Simulation summary

hybrid DFT (HSE06) predicts that Ag on Ga's site in wurtzite GaN in P63mc (charge 0, spin 1, about Cs symmetry, nucleus: Ga with 4 N at 1.94 to 1.95 Å, 1.94 Å from the atom with the most spin, mean of 2 alike, the lower in axial coupling's size of 2 such) (remark: the isotropic part lacks core polarization) has an A$_{iso}$(⁶⁹Ga) of -31.1 MHz and a b(⁶⁹Ga) (axial hf term, A∥ = a + 2b) of -0.42 MHz. r2SCAN on HSE06 geometries gives Tc substituting for Ga in monoclinic gallium sesquioxide (charge +3, spin 1/2, on the Ga site with 4 O at a mean 1.84 Å, about Cs symmetry, nucleus: Ga with 6 O at 1.90 to 2.23 Å, 3.55 Å from the atom with the most spin, mean of 2 alike) (remark: the isotropic part lacks core polarization; in a test radical the isotropic part was over 25% off the all-electron value) an A$_{iso}$(⁶⁹Ga) of 31.0 MHz and a b(⁶⁹Ga) (axial hf term, A∥ = a + 2b) of 2.42 MHz.